formula; case; method; remark; ⁶⁷Zn Fermi contact coupling constant [MHz]; principal ⁶⁷Zn hyperfine coupling constant of smallest magnitude [MHz]; ⁶⁷Zn hyperfine principal value (intermediate in magnitude) [MHz]; ⁶⁷Zn hyperfine coupling A_zz (largest-magnitude principal value) [MHz]
low-density a-InGaZnO₄ (ρ = 5.53 g/cm³); "Zn atom (neighbours O at 1.84 and 1.86 Å; nearest metal Ga at 2.56 Å; 1.8 Å from the defect) at an O vacancy (charge +1; the missing O was bonded to 2 Ga and 2 Zn; nearest metals Zn at 1.8 Å, Ga at 2.1 Å, Ga at 2.4 Å, Zn at 2.6 Å and Ga at 3.1 Å)"; DFT (r2SCAN); "not checked against measurements; a learned potential made the glass; the isotropic part lacks core polarization; this form is never the stable one in HSE06"; 182; 165; 177; 204